Simulation summary

Compound & Symmetry & Theory & Remark & Result \\
\hline
CoFe3Nb2 & P63/mmc, no. 194 & r2SCAN & - & E_f -0.04 eV atom⁻¹ \\
FeCu6O8 & Fm-3m, no. 225 & r²SCAN+U & - & volume per atom 12.4 Å³/atom \\
ordered Sn0.5Ge0.5O2 & Cmmm, no. 65 & r²SCANh & - & E_f -1.80 eV atom⁻¹ \\
Zn2Co3Ge2(01-12) surface & R-3m, no. 166 & r2SCAN & - & E_vac − EF 4.59 eV \\
Mn2CuO5 & C2/c, no. 15 & r²SCAN+U+rVV10 & - & total magnetic moment per atom 0.62 μB/atom \\
InPt5Si(111) surface & P4/mmm, no. 123 & r2SCAN & - & E_vac − EF 4.94 eV \\
β-Zn2BaAs2 & I4/mmm, no. 139 & r²SCAN+rVV10 & - & E_f -0.82 eV atom⁻¹ \\
Ga8Cu3Mg3(001) surface & Immm, no. 71 & r2SCAN & - & surface energy 0.82 J/m^2 \\
Na2Cu5Si4O14 & P-1 & r²SCAN+U+rVV10 & the magnetic order is undecided & maximum local magnetic moment 0.73 Bohr magnetons; magnetization 0.12 T; energy of the lowest non-ferromagnetic order relative to the ferromagnetic state -7 meV per magnetic atom \\
KRbSiO3 & Ama2, no. 40 & r2SCAN & - & volume per atom 17.4 Å³/atom \\
güggenite (MgCu2O3) & - & r²SCAN+U+rVV10 & - & mass per unit volume 5.66 g/cm^3; formation energy ΔEcp relative to the most competing phases 17 meV/atom \\
AlSiTe3 & R-3, no. 148 & derived from AFQMC on cohesion (with the RPA's size correction) & - & electron correlation contribution to the cohesive energy 1.73 eV atom⁻¹ \\
In2ZnY3(110) surface & P4/mmm, no. 123 & PBEsol & - & E_vac − EF 3.66 eV \\
AlThSi2(10-11) surface & P-3m1, no. 164 & r2SCAN & - & E_vac − EF 3.63 eV \\
BiZnRb & P63/mmc, no. 194 & MS2 & - & E_f -0.23 eV atom⁻¹ \\
VTiSr3O7 & I4mm, no. 107 & r²SCAN+U & - & volume per atom 12.8 Å³/atom \\